Calculated properties

ωB97M-V//ωB97X-D3(BJ) gives the ligand redistribution Al(CH3)2Cl(g) + Zn(C2H5)2(g) → Al(C2H5)(CH3)Cl(g) + Zn(C2H5)(CH3)(g) (remark: not checked against measurements) a reaction enthalpy ΔH_r (298 K) of -4.2 kJ/mol, a molar Gibbs energy change on reaction at 100 °C and a pressure of 1 bar of -5.2 kJ/mol, a molar Gibbs energy change on reaction at 200 °C and a pressure of 1 bar of -5.5 kJ/mol, a molar Gibbs energy change on reaction at 300 °C and a pressure of 1 bar of -5.9 kJ/mol and a molar Gibbs energy change on reaction at 400 °C and a pressure of 1 bar of -6.2 kJ/mol. PBE0-D3(BJ) predicts that the gas-phase reaction Ti(tBu)(OMe)3 → TiH(OMe)3 + Me2C=CH2 (remark: not checked against measurements) has a ΔrH(298 K) of 115.2 kJ/mol and an entropy of reaction, ΔS_rxn (T = 298 K, P = 1 bar) of 171 J/(mol K). PBE0-D3(BJ) gives the gas-phase reaction RhH(CO)4 → RhH(CO)3 + CO (remark: not checked against measurements) a heat of reaction, ΔH, at 298 K of 84.3 kJ/mol and a ΔS_reaction (T = 298 K, P = 1 bar) of 157 J/(mol K). PW6B95-D3(BJ)//ωB97X-D3(BJ) gives the gas-phase reaction MoO2Br2 + Si(OCH3)(OSiH3)3 → MoO2(CH3O)Br + SiBr(OSiH3)3 (second reactant: a molecular model of a methoxy group; surface modeled: silica) (remark: not checked against measurements) a reaction enthalpy ΔH_r (298 K) of 34.8 kJ/mol. PW6B95-D3(BJ)//ωB97X-D3(BJ) gives the gas-phase reaction HfCpCl3 + Si(OH)(NH2)3 → Hf(OSi(NH2)3)Cl3 + CpH (second reactant: a molecular model of a silanol on nitride; surface modeled: silicon nitride) (remark: not checked against measurements; the new group bends back onto the metal, which a surface may not allow) a reaction enthalpy ΔH_r (298 K) of -20.5 kJ/mol. PBE0-D3(BJ) predicts that the gas-phase reaction Ga(hfac)3 + H2O → Ga(OH)(hfac)2 + Hhfac (hfac: hexafluoroacetylacetonato) (remark: not checked against measurements) has a ΔrH(298 K) of 75.9 kJ/mol and an entropy of reaction, ΔS_rxn (T = 298 K, P = 1 bar) of 72 J/(mol K). CCSD(T)//ωB97X-D3(BJ) predicts that the gas-phase protolysis ZnCl2 + HN(CH3)2 → Zn(N(CH3)2)Cl + HCl has a reaction enthalpy ΔH_r (298 K) of 106.5 kJ/mol. PBE0-D3(BJ) predicts that the gas-phase reaction Si(CH3)3(OH) → Si(CH2)(CH3)2(OH) + H (remark: not checked against measurements) has a heat of reaction, ΔH, at 298 K of 410.8 kJ/mol and a ΔS_reaction (T = 298 K, P = 1 bar) of 127 J/(mol K). ωB97M-V//ωB97X-D3(BJ) gives the AlF2 + SiH3F abstraction channel of the gas-phase AlF3 + SiH3 reaction a reaction enthalpy ΔH_r (298 K) of 17.2 kJ/mol, a molar Gibbs energy change on reaction at 100 °C and a pressure of 1 bar of 13.8 kJ/mol, a molar Gibbs energy change on reaction at 200 °C and a pressure of 1 bar of 13.1 kJ/mol, a molar Gibbs energy change on reaction at 300 °C and a pressure of 1 bar of 12.6 kJ/mol and a molar Gibbs energy change on reaction at 400 °C and a pressure of 1 bar of 12.1 kJ/mol. ωB97M(2)//PBE0-D3(BJ) predicts that the gas-phase reaction CHCCCH → CHCCC + H has a heat of reaction, ΔH, at 298 K of 559.4 kJ/mol. r2SCAN-D4//PBE0-D3(BJ) gives the gas-phase reaction GaH2(SiH3) → GaH + SiH4 (remark: not checked against measurements) a ΔrH(298 K) of 89.5 kJ/mol. ωB97M-V//PBE0-D3(BJ) gives the gas-phase reaction SeH2 + H2O → SeH(OH) + H2 (remark: not checked against measurements) a ΔrH(298 K) of 128.0 kJ/mol, a reaction free energy at 298 K and 1 bar of 132 kJ/mol, a reaction free energy at 500 K and 1 bar of 135 kJ/mol and a reaction free energy at 700 K and 1 bar of 136 kJ/mol. PBE0-D3(BJ) predicts that the gas-phase reaction Hf(OiPr)4 → Hf(OH)(OiPr)3 + propene (remark: not checked against measurements) has a ΔrH(298 K) of 76.8 kJ/mol and an entropy of reaction, ΔS_rxn (T = 298 K, P = 1 bar) of 193 J/(mol K). PBE0-D3(BJ)//ωB97X-D3(BJ) gives the ligand redistribution Ni(CH2CHCH2)2(g) + AlCl3(g) → Ni(CH2CHCH2)Cl(g) + Al(CH2CHCH2)Cl2(g) (remark: not checked against measurements) a reaction enthalpy ΔH_r (298 K) of 110.0 kJ/mol. r2SCAN-D4//ωB97X-D3(BJ) (ωB97X-V for some structures) predicts that the gas-phase oxidative addition Ru(PhEt) + CH3CH2I → Ru(C2H5)(PhEt)I (PhEt: ethylbenzene) (remark: the same calculation in ωB97M-V missed its lab check on transition metals' reaction enthalpies) has a reaction enthalpy ΔH_r (298 K) of -323.2 kJ/mol. RPBE//PBE0-D3(BJ) gives the gas-phase reaction Al(N(CH3)2)Cl2 → AlCl2 + N(CH3)2 (remark: not checked against measurements) a heat of reaction, ΔH, at 298 K of 321.9 kJ/mol.